Computed values

Compound, Symmetry, System, Functional, Remark, Result
Ni2Si (dinickel silicide), "Pnma, #62", "isolated [001] nanowire with a diameter of 0.76 nm, made, 30-atom Ni20Si10 repeat unit, axial transport at 300 K", PBEsol on rescaled r2SCAN geometries, not checked against measurements, ballistic conductance (Fermi level shifted by -0.2 eV) 2.89 G₀; ballistic conductance (Fermi level shifted by -0.1 eV) 3.09 G₀; ballistic conductance (Fermi level shifted by +0.1 eV) 2.99 G₀; ballistic conductance (Fermi level shifted by +0.2 eV) 3.39 G₀
Ni2Al3, P-3m1, "free-standing 0.47 nm diameter [10-10] nanowire, 9 atoms per repeat, as Al5Ni4, 300 K, current along the wire", PBEsol on rescaled r2SCAN geometries, "not checked against measurements; partly reconstructed from the ideal cut; functionals differ widely on its moments; its moments gain little, and may vanish with more k-points", ballistic conductance 3.14 G₀; ballistic conductance per cross-sectional area 1.39 ×10¹⁵ S/m²; ratio to the bulk's ballistic conductance per area 2.30; ratio to the bulk's conductivity (at the same constant relaxation time) 1.46
W2N (ditungsten nitride), "I41/amd, #141", "isolated [110] nanowire with a diameter of 0.78 nm, made, 24-atom W16N8 repeat unit, axial transport at 300 K", RPBE on rescaled r2SCAN geometries, "not checked against measurements; partly reconstructed from the ideal cut; functionals differ widely on its moments; its moments gain little, and may vanish with more k-points", ballistic conductance (Fermi level shifted by -0.2 eV) 1.87 G₀; ballistic conductance (Fermi level shifted by -0.1 eV) 1.89 G₀; ballistic conductance (Fermi level shifted by +0.1 eV) 1.61 G₀; ballistic conductance (Fermi level shifted by +0.2 eV) 1.82 G₀
TaC, Fm-3m, "free-standing 1.04 nm diameter [110] nanowire, 24 atoms per repeat, as Ta12C12, 300 K, current along the wire", PBEsol + non-self-consistent spin-orbit coupling on rescaled r2SCAN geometries, not checked against measurements, ballistic conductance (Fermi level shifted by -0.2 eV) 6.97 G₀; ballistic conductance (Fermi level shifted by -0.1 eV) 5.96 G₀; ballistic conductance (Fermi level shifted by +0.1 eV) 4.58 G₀; ballistic conductance (Fermi level shifted by +0.2 eV) 5.09 G₀
HfSi2 (hafnium disilicide), "Cmcm, #63", "isolated [001] nanowire with a diameter of 0.92 nm, made, 15-atom Hf5Si10 repeat unit, axial transport at 300 K", RPBE on rescaled r2SCAN geometries, not checked against measurements; partly reconstructed from the ideal cut, ballistic conductance 2.13 G₀; ballistic conductance per cross-sectional area 0.242 ×10¹⁵ S/m²; ratio to the bulk's ballistic conductance per area 0.565; ratio to the bulk's conductivity (at the same constant relaxation time) 0.223; share of the ballistic conductance in the majority spin channel 43 %
TaSi2 (tantalum disilicide), "P6222, #180", "isolated [0001] nanowire with a diameter of 0.47 nm, made, 8-atom Ta3Si5 repeat unit, axial transport at 300 K", PBEsol on rescaled r2SCAN geometries, not checked against measurements, ballistic conductance 1.98 G₀; ballistic conductance per cross-sectional area 0.877 ×10¹⁵ S/m²; ratio to the bulk's ballistic conductance per area 2.55; ratio to the bulk's conductivity (at the same constant relaxation time) 1.57
Al3Pt2, "P-3m1, #164", "isolated [0001] nanowire with a diameter of 1.25 nm, made, 40-atom Al24Pt16 repeat unit, axial transport at 300 K", r2SCAN meta-GGA, not checked against measurements, ballistic conductance 7.11 G₀; ballistic conductance per cross-sectional area 0.449 ×10¹⁵ S/m²; ratio to the bulk's ballistic conductance per area 1.40; ratio to the bulk's conductivity (at the same constant relaxation time) 0.704
Al3Sc, Pm-3m, "free-standing 2.15 nm diameter [111] nanowire, 151 atoms per repeat, as Al113Sc38, 300 K, current along the wire", PBEsol on rescaled r2SCAN geometries, not checked against measurements; the k-mesh may miscount a channel, ballistic conductance (Fermi level shifted by -0.2 eV) 9.02 G₀; ballistic conductance (Fermi level shifted by -0.1 eV) 8.28 G₀; ballistic conductance (Fermi level shifted by +0.1 eV) 8.19 G₀; ballistic conductance (Fermi level shifted by +0.2 eV) 8.12 G₀
PdSi (palladium monosilicide), "Pnma, #62", "isolated [100] nanowire with a diameter of 0.45 nm, made, 6-atom Pd3Si3 repeat unit, axial transport at 300 K", PBEsol + non-self-consistent spin-orbit coupling on rescaled r2SCAN geometries, "not checked against measurements; partly reconstructed from the ideal cut; gapped, so only thermal carriers conduct and the value is very unsure", ballistic conductance 0.0045 G₀; ballistic conductance per cross-sectional area 0.0022 ×10¹⁵ S/m²; ratio to the bulk's ballistic conductance per area 0.0037; ratio to the bulk's conductivity (at the same constant relaxation time) 0.0010
Ta (tantalum), "Im-3m, #229", "isolated [110] nanowire with a diameter of 1.54 nm, made, longitudinal transport at 300 K, 48 atoms per period", PBEsol on rescaled r2SCAN geometries, not checked against measurements; functionals differ widely on its moments, ballistic conductance 12.9 G₀; ballistic conductance per cross-sectional area 0.547 ×10¹⁵ S/m²; ratio to the bulk's ballistic conductance per area 0.305; ratio to the bulk's conductivity (at the same constant relaxation time) 0.101
OsSi (osmium monosilicide), "Pm-3m, #221", "isolated [100] nanowire with a diameter of 1.52 nm, made, 42-atom Os21Si21 repeat unit, axial transport at 300 K", PBEsol + non-self-consistent spin-orbit coupling on rescaled r2SCAN geometries, not checked against measurements, ballistic conductance 13.9 G₀; ballistic conductance per cross-sectional area 0.593 ×10¹⁵ S/m²; ratio to the bulk's ballistic conductance per area 1.67; ratio to the bulk's conductivity (at the same constant relaxation time) 0.848
Re (rhenium), "P63/mmc, #194", "isolated [0001] nanowire with a diameter of 1.25 nm, made, longitudinal transport at 300 K, 37 atoms per period", r2SCAN meta-GGA, not checked against measurements, ballistic conductance 11.5 G₀; ballistic conductance per cross-sectional area 0.734 ×10¹⁵ S/m²; ratio to the bulk's ballistic conductance per area 0.486; ratio to the bulk's conductivity (at the same constant relaxation time) 0.270
HfAl3, "I4/mmm, #139", "isolated [110] nanowire with a diameter of 0.79 nm, made, D0_22, 16-atom repeat unit (Al12Hf4), T = 300 K, axial transport", RPBE on rescaled r2SCAN geometries, "not checked against measurements; very sensitive to the Fermi level; run without spin, though it may be magnetic", ballistic conductance 1.90 G₀; ballistic conductance per cross-sectional area 0.292 ×10¹⁵ S/m²; ratio to the bulk's ballistic conductance per area 0.643; ratio to the bulk's conductivity (at the same constant relaxation time) 0.284
ZrSi2, Cmcm, "free-standing 0.42 nm diameter [001] nanowire, 3 atoms per repeat, as ZrSi2, 300 K, current along the wire", PBEsol on rescaled r2SCAN geometries, not checked against measurements; another spin state competes, ballistic conductance (Fermi level shifted by -0.2 eV) 1.87 G₀; ballistic conductance (Fermi level shifted by -0.1 eV) 1.54 G₀; ballistic conductance (Fermi level shifted by +0.1 eV) 2.01 G₀; ballistic conductance (Fermi level shifted by +0.2 eV) 2.79 G₀
RhSi (rhodium silicide), "Pnma, #62", "isolated [100] nanowire with a diameter of 0.61 nm, made, 12-atom Rh6Si6 repeat unit, axial transport at 300 K", PBEsol + non-self-consistent spin-orbit coupling on rescaled r2SCAN geometries, not checked against measurements; functionals differ widely on its moments, ballistic conductance 2.23 G₀; ballistic conductance per cross-sectional area 0.588 ×10¹⁵ S/m²; ratio to the bulk's ballistic conductance per area 4.98; ratio to the bulk's conductivity (at the same constant relaxation time) 9.88
Ta2N, P-3m1, "free-standing 0.81 nm diameter [2-1-10] nanowire, 12 atoms per repeat, as Ta8N4, 300 K, current along the wire", RPBE on rescaled r2SCAN geometries, not checked against measurements, ballistic conductance (Fermi level shifted by -0.2 eV) 3.61 G₀; ballistic conductance (Fermi level shifted by -0.1 eV) 2.72 G₀; ballistic conductance (Fermi level shifted by +0.1 eV) 3.62 G₀; ballistic conductance (Fermi level shifted by +0.2 eV) 4.11 G₀
PtSi (platinum silicide), "Pnma, #62", "isolated [001] nanowire with a diameter of 0.95 nm, made, 28-atom Pt14Si14 repeat unit, axial transport at 300 K", PBEsol on rescaled r2SCAN geometries, "not checked against measurements; partly reconstructed from the ideal cut; gapped, so only thermal carriers conduct and the value is very unsure", ballistic conductance 1.41 G₀; ballistic conductance per cross-sectional area 0.155 ×10¹⁵ S/m²; ratio to the bulk's ballistic conductance per area 0.390; ratio to the bulk's conductivity (at the same constant relaxation time) 0.113
VSi2, P6222, "free-standing 0.95 nm diameter [0001] nanowire, 36 atoms per repeat, as V12Si24, 300 K, current along the wire", r2SCAN meta-GGA, "not checked against measurements; magnetic here, unlike the bulk, perhaps spuriously", ballistic conductance (Fermi level shifted by -0.2 eV) 2.28 G₀; ballistic conductance (Fermi level shifted by -0.1 eV) 1.63 G₀; ballistic conductance (Fermi level shifted by +0.1 eV) 1.12 G₀; ballistic conductance (Fermi level shifted by +0.2 eV) 1.71 G₀
TaN (tantalum nitride), "Fm-3m, #225", "isolated [110] nanowire with a diameter of 0.42 nm, made, 4-atom Ta2N2 repeat unit, axial transport at 300 K", RPBE on rescaled r2SCAN geometries, not checked against measurements; another spin state competes, ballistic conductance (Fermi level shifted by -0.2 eV) 2.22 G₀; ballistic conductance (Fermi level shifted by -0.1 eV) 1.68 G₀; ballistic conductance (Fermi level shifted by +0.1 eV) 2.84 G₀; ballistic conductance (Fermi level shifted by +0.2 eV) 3.22 G₀